First-principles data

According to r2SCAN+rVV10, the reaction O-H* + O-Al(OiPr)2* → (O)2Al(OiPr)* + iPrOH (later ligand exchange; following O-H* + Al(OiPr)3 → O-Al(OiPr)2* + iPrOH; the grafted Al is bonded to one O and one OH of the surface) on a-SiO2 (4.1 OH/nm²) (cell area 1.45 nm²) (remark: one patch of a glass that a learned potential made) has a ZPE correction to the forward activation energy of -0.15 eV and a zero-point correction to the reaction energy to the separated products of -0.05 eV.
According to r2SCAN+rVV10, the etch step *In + *OH + HF(g) + HF(g) → *In-F + HF(g) + H2O(g) (HF turning OH into H2O, with a second HF as the proton's relay) on hydroxylated bixbyite In2O3(111), with 3.4 bridging OH per nm² (1.78 nm² cell) (remark: not checked against measurements; includes a rearrangement after desorption) has a total desorption energy of the two gaseous products of 2.03 eV.
At the LAK on r2SCAN geometries level, an O atom (bonded to 4 In; 3.59 Å from the defect) at an O vacancy (charge +2; the missing O was bonded to 4 In; nearest metals In at 2.1 Å, In at 2.2 Å, In at 2.5 Å, In at 2.6 Å and Zn at 3.4 Å) in amorphous In-Ga-Zn oxide (In:Ga:Zn = 10:1:1) (remark: such values missed their lab check; a learned potential made the glass) shows a C_Q (e²qQ/h) of ¹⁷O of 2.19 MHz.
At the HSE06 on r2SCAN geometries level, an In atom (bonded to 5 O; 3.64 Å from the defect) at an O vacancy holding one H (charge -1; as H on metal; the missing O was bonded to 1 In and 3 Zn; nearest metals In at 1.7 Å, Zn at 1.9 Å, Zn at 2.0 Å, Zn at 2.2 Å and Zn at 3.1 Å) in amorphous In-Zn oxide (In:Zn = 1:3) (remark: such values missed their lab check, which had only other elements; a learned potential made the glass; it may ionize in a larger cell; metals trap two of the electrons, and in HSE06 such forms are almost never as stable as charge +1) shows a ¹¹⁵In quadrupolar coupling constant C_Q of 328 MHz.
At the optB88-vdW//rev-vdW-DF2 level, the splitting of surface-bound (CH3)2NNH2 into surface-bound CH3N(CH2)NH2 and H on the molybdenum (110) surface already carrying 2.3 ethylcyclopentadienyl ligands per square nanometer (supercell area of 1.75 nm²) (remark: the same calculation in rev-vdW-DF2 missed its lab check on clean surfaces' barriers; any barrier to entering the layer is left out) shows an apparent activation energy relative to the gas-phase reactant of -0.06 eV.
According to HSE06, yttrium on the germanium site in rutile GeO2 in P4_2/mnm (charge +1, spin 1, about C2v symmetry, nucleus: Ge with 6 O at 1.88 to 1.92 Å, 4.3 Å from the atom with the most spin, mean of 4 alike) (remark: the isotropic part lacks core polarization) has an isotropic component of the germanium-73 hyperfine tensor of 0.62 MHz and a ⁷³Ge dipolar hyperfine constant T (A∥ = a_iso + 2T) of -0.06 MHz.
According to r2SCAN+rVV10//rev-vdW-DF2, the surface reaction N2O_ads → NO_ads + N_ads on Ir(111) with 7.8 × 10¹⁴ cm⁻² of preadsorbed Cl (supercell area of 1.03 nm²) (remark: the same calculation in rev-vdW-DF2 missed its lab check on clean surfaces' barriers; the search may have missed a lower arrangement of the layer; an earlier saddle may be higher; it binds differently on the clean surface) has an E_TS(covered) − E_TS(clean), both relative to the gas phase of 1.21 eV.
At the r²SCAN level, Sn substituting for Rh at the Σ5 (310)[001] symmetric tilt grain boundary in RhAl with the CsCl structure (most energetically favourable site, 1 impurity atom per 0.84 nm²) shows a distance from the Sn solute to the nearest Rh atom of 2.49 Å, a distance from the Sn solute to the nearest Al atom of 2.75 Å and a Voronoi volume of the Sn solute of 16.5 Å³.
According to HSE06, bromine on the oxygen site in ordered Hf0.5Zr0.5O2 in P-1 (ordered alloy, host site 2i (neighbors: 1 × Hf, 2 × Zr, 1 × O, ⟨d⟩ = 2.20 Å)) has a shortest Br–O bond length, q = +3 of 1.98 Å and a Br off-site displacement, q = +3 of 1.55 Å.
According to r2SCAN on HSE06 geometries, the vacancy–tin complex (v_{C}–Sn_{C}) in C in Fd-3m (charge -1, spin 1/2, about C2h symmetry, nucleus: C with 4 C at 1.52 to 1.55 Å, 2.4 Å from the atom with the most spin, mean of 4 alike) has a Voronoi spin population of the atom of 0.013 electrons.
At the HISS level, interstitial O near the Al2O3/Al0.25Ga0.75N(0001) interface (Al0.25Ga0.75N(0001) Ga-face/amorphous Al2O3, interface 1, 3.8 Å into the Al2O3, bonds to 2 Al + 1 O (q = 0), to 3 Al (q = -2)) (remark: one site in one model; the same calculation in HSE06 missed its lab check) shows an effective Hubbard correlation energy U of the defect at charge -1 of -0.61 eV.
According to r²SCAN, a Ge dangling bond backed by two Si and one Ge near the interface of SiO2 on relaxed Si0.5Ge0.5(001) (0.5 Å into the Si0.5Ge0.5 from interface 2, total charge -1, reaction: Ge-H + H in a bond of the channel → bare Ge + H2) (remark: one path at one site in one model; the bonds that change differ from those named; may include a change elsewhere in the stack; the same calculation in HSE06 missed its lab check) has a forward activation energy of 0.99 eV, an activation energy of the reverse reaction of 1.39 eV and a reaction energy, ΔE of -0.40 eV.